First-principles data

| Crystal | System | Functional | Remark | Result |
|---|---|---|---|---|
| polar Pca2₁ phase of Hf$_{0.5}$Zr$_{0.5}$O$_{2}$ with 3.12 cat.% Ca and compensating vacancies on 1.56% of O sites | ε = +1% (biaxial), (111) film, Zr$_{16}$Hf$_{15}$CaO$_{63}$ SQS supercell, uniform P reversal, spacer and polar layers trading places | r2SCAN+rVV10 | - | volume per cation site (at the transition state) 33.90 Å³; computed band gap (at the transition state) 4.3 eV |
| aqueous-phase silicon–nitrogen bond hydrolysis assisted by H$_{2}$SO$_{4}$ in silicon nitride modeled as the Si(OH)$_{3}$-NH$_{2}$ cluster | microsolvated by 3 additional H2O, c(preassociated etchant) = 1 mol/L, associative path | LC-ωPBE-D3(BJ)/SMD//B3LYP-D4 | this method missed its lab check | Gibbs energy of the reactant complex relative to the separated reactants (25 °C) -19.5 kJ/mol; Gibbs energy of the first transition state relative to the separated reactants (Si-O forms, 25 °C) -8.7 kJ/mol; Gibbs energy of the first intermediate relative to the separated reactants (adduct, 25 °C) -31.7 kJ/mol; Gibbs energy of the second transition state relative to the separated reactants (H transfer, 25 °C) -23.6 kJ/mol; Gibbs energy of the second intermediate relative to the separated reactants (adduct, 25 °C) -21.5 kJ/mol; Gibbs energy of the third transition state relative to the separated reactants (Si-N breaks and H transfer, 25 °C) -1.7 kJ/mol |